Computed values

When InRuO4 (space group P2/c, no. 13) is calculated with r2SCAN, the θ_CW is -411 K.
We ran r2SCAN on V3Zn3Al (space group P6_3/m, no. 176) (remark: The state that began with all its spins parallel has moments of quite other sizes, and lies 35 meV per spin above this order in r2SCAN, which is far less than in the model. So its spins don't follow the model, and none of these values can be relied on) and found that its θ_CW is -599 K.
When MgTiCo2 (space group P4/mmm) is calculated with r2SCAN, the energy span of the magnon dispersion is 421 meV and the maximum magnon propagation speed is 100 km s⁻¹.
When Pd2Si(10-10) with a TmAu(110) overlayer is calculated with r2SCAN+rVV10, the work per unit area to separate the interface into two free surfaces is 2.81 J m-2, the shortest interatomic distance across the interface is 2.56 Å and the work function of TmAu minus that of Pd2Si is -1.05 eV.
When electron transport in Mg2PN3 (space group Cmc2_1, no. 36) is calculated with PBEsol on HSE06 bands, the highest model-predicted power factor (PF) at 300 K is 5.2 μW/(cm K²).
When Zr3NiPtAuAl3 (space group P-6) is calculated with r2SCAN, the EFG tensor eigenvalue V_zz for Pt is 2.90 ×10²¹ V/m², the Pt-site field-gradient asymmetry parameter is 0.00, the EFG tensor eigenvalue V_zz for Au is -7.71 ×10²¹ V/m² and the Au-site field-gradient asymmetry parameter is 0.00.
When amorphous Sb48Te52 is calculated with r2SCAN with HSE06's shift (remark: a learned potential made the glass; this method failed a lab check: Tauc gap, between like materials), the calculated optical gap E_opt from Tauc extrapolation is 0.583 eV.
When electron transport in Sr4Bi2S (space group Cmce, no. 64) is calculated with r2SCAN with spin–orbit coupling (remark: The undoped crystal's own electrons and holes change the coefficient by 10 μV/K or more up to 10¹⁸ per cm³ at 900 K, and the second set's often at heavier doping and lower temperature too. Those values hang on the gap, and on giving electrons and holes the same relaxation time. r2SCAN usually makes a gap too narrow. HSE06 gives these bands a gap of 0.62 eV), the peak τ-scaled power factor σS²/τ at 600 K under the constraint abs(S) ≥ 100 μV K⁻¹ is 6.2 ×10¹⁰ W/(m K² s).
We ran r2SCAN+rVV10 shifted to the HSE06 gap on C26H42Si2 (space group P-1, no. 2) and found that its ideal solar conversion efficiency of a 0.5 micron thick PV cell without phonon-assisted absorption is 1.7 %.
We ran r2SCAN+rVV10 with HSE06 band edges on PbF2(111) covered by TiSe2(0001) (remark: this method failed a lab check: a barrier's change between two metals on one substrate) and found that its n-type barrier height is 3.47 eV.
When electron transport in ordered Ba1.5Sr0.5Ge (space group Ibam, no. 72) is calculated with HSE06 with spin–orbit coupling, the largest ratio of power factor to scattering time at 300 K is 7.2 ×10¹⁰ W/(m K² s).
When the 193Ir Mössbauer spectrum of IrPtSn2 (space group Pmma, no. 51) is calculated with r2SCAN, the quadrupole splitting (QS) at the Ir site is -4.66 mm/s, the EFG tensor eigenvalue V_zz for Ir is -30.2 ×10²¹ V/m² and the Ir-site field-gradient asymmetry parameter is 0.01.